{"formula": "Ag", "sg": "Fm-3m", "case": "(001) surface, 4.0 Å film", "xc": "DFT-LDA", "E_surf [J/m^2]": 1.33, "lab value": "Ag (Fm-3m): mean surface energy 1.14 J/m²"}
{"formula": "HfN", "sg": "P63/mmc", "xc": "PW91", "remark": "doubtful", "mean Fermi velocity ⟨vF⟩ [10⁵ m/s]": 5.102}
{"formula": "L10 MnGa", "sg": "P4/mmm", "case": "(110) surface, 5.6 Å film", "xc": "DFT-LDA", "mean density of states in a window of roughly ±0.2 eV centred on EF [states/eV per atom]": 0.796, "spin polarization around the Fermi energy [%]": -1.77, "maximum spin magnetic moment on a single atom [μ_B]": 2.468}
{"formula": "BiSb7Te12", "sg": "R3m, no. 160", "case": "two-dimensional structure, N = 2 layers", "xc": "HSE03", "calculated electronic band gap [eV]": 0.55}